DFT results

γ-TeO2 (P212121) by r2SCAN -> electron mass (along a) 0.53 m_e, electron mass (along b) 0.78 m_e, electron mass (along c) 0.97 m_e
Zr2Cu (I4/mmm) by r2SCAN -> shear modulus 48.2 GPa, Young's modulus 127 GPa, Poisson ratio 0.32, density 7.05 g/cm³, hydrostatic bulk modulus 114 GPa, universal anisotropy index 0.56
KZn2(BO3)Br2 (R32) by r2SCAN -> shear modulus 13.5 GPa, Young's modulus 35.9 GPa, Poisson ratio 0.33, density 3.19 g/cm³, hydrostatic bulk modulus 29.2 GPa, universal anisotropy index 3.6
Cs2Sb2O5 (P1) by r2SCAN -> formation energy -1.6 eV/atom